Computed values

Co<sub>8</sub>Rh<sub>3</sub> (C2/m) by SevenNet-0 (machine-learned potential) (remark: without LO-TO splitting) → highest optical phonon frequency at Γ 259 1/cm
Pb<sub>4</sub>GeSi<sub>7</sub> (P3m1) by PET-OMat-S (machine-learned potential) (remark: without LO-TO splitting) → highest optical phonon frequency at Γ 495 1/cm
Mn2YB6 (Immm) by SevenNet-l3i5 (machine-learned potential) (remark: without LO-TO splitting) → highest optical phonon frequency at Γ 924 1/cm
WMo<sub>7</sub> (Fm-3m) by GGA-PBEsol (remark: without LO-TO splitting) → highest optical phonon frequency at Γ 285 1/cm
C8H9NSe (P-1), at 0.5 GPa by rVV10 (remark: without LO-TO splitting) → highest optical phonon frequency at Γ 3106 1/cm
BaAl4 (I4/mmm), -1.5% biaxial strain in the (001) plane by GGA-PBEsol (remark: without LO-TO splitting) → highest optical phonon frequency at Γ 342 1/cm
Cu<sub>7</sub>Pb (I4/mmm) by HISS (remark: doubtful: it relaxed to a cell whose proportions differ from the given one's by over 8%; without LO-TO splitting) → highest optical phonon frequency at Γ 210 1/cm
LaCrRh<sub>6</sub> (P4/mmm) by HSE06 (remark: without LO-TO splitting) → highest optical phonon frequency at Γ 255 1/cm
Sc<sub>2</sub>TaNbO<sub>8</sub> (P2) by SevenNet-l3i5 (machine-learned potential) (remark: without LO-TO splitting) → highest optical phonon frequency at Γ 794 1/cm
C<sub>6</sub>H<sub>4</sub>Br<sub>2</sub>O<sub>2</sub>Se (Pc), at 2 GPa by CHGNet 0.3.0+D3(BJ) (machine-learned potential) (remark: without LO-TO splitting) → highest optical phonon frequency at Γ 3038 1/cm
C<sub>7</sub>H<sub>10</sub>NO<sub>5</sub>P (P-1) by PET-OMAD-S+D3(BJ) (machine-learned potential) (remark: without LO-TO splitting) → highest optical phonon frequency at Γ 3137 1/cm
Ag<sub>3</sub>Ir<sub>2</sub>Co<sub>5</sub> (P3m1) by PET-OMat-S (machine-learned potential) (remark: without LO-TO splitting) → highest optical phonon frequency at Γ 278 1/cm